Simulation summary

| formula | case | theory | remark | result |
|---|---|---|---|---|
| clean GaAs(110) | N atom (in C6H18HfN3; bonded to 2 C and Hf; one of 2 alike) of the adsorbed product of the step Hf(NMe2)4 → Hf(NMe2)3* + NMe2*, adsorbed at an areal density of 0.74/nm² | HSE06 ΔSCF on r²SCAN+rVV10 geometries | not checked against measurements; the product may have lower forms | N 1s binding energy shift relative to N bonded to 2 C and one Hf in gas-phase TDMAH 0.19 eV |
| CoSi<sub>2</sub>(111) (bare, Si-Co-Si termination) | N atom (bonded to 2 C and Sn, and to Si of the surface; N-C 1.48 to 1.49 Å, N-Sn 2.33 Å, N-surface Si 1.94 Å) of intact adsorbed Sn(NMe2)4, adsorbed at an areal density of 0.91/nm² | PBEsol ΔSCF on r²SCAN+rVV10 geometries | not checked against measurements; partly dissociated, with a bond stretched by over 18%; at best metastable, as a reacted form is lower | N 1s binding energy shift with respect to N bound to 2 C and one Sn in gas-phase TDMASn after adding the work function of the adsorbate-free surface 0.98 eV |
| bare Ru(0001) | N atom (bonded to N and O, and to Ru of the surface) of intact adsorbed N2O, coverage 0.99 per nm² | PBEsol ΔSCF on r²SCAN+rVV10 geometries | not checked against measurements; at best metastable, as a reacted form is lower | core-level N 1s binding-energy shift (relative to N bonded to N and O in gaseous N2O, after adding the adsorbate-free surface's work function) -7.93 eV |
| orthorhombic-phase Hf<sub>0.5</sub>Zr<sub>0.5</sub>O<sub>2</sub> with TiN(111) top and bottom electrodes and 5.6 O atoms added per nm² | N atom (bonded to 6 Ti at 2.04 to 2.10 Å; 3.0 Å from the defect's centre; 1.1 Å into the electrode from the electrode's outer plane that the polarization points towards) at O on N's site (1.1 Å into the electrode from the electrode's outer plane that the polarization points towards) in a stack | PBEsol ΔSCF on r²SCAN geometries | atoms' shifts narrowly missed their lab check; one small model of the interface; the oxide has a head-to-head domain wall | N 1s chemical shift relative to the same atom in the absence of the defect 0.18 eV; N 1s initial-state shift referenced to the same atom without the defect 0.13 eV; final-state term of ΔE<sub>B</sub>(N 1s) relative to the same atom in the defect-free model 0.05 eV |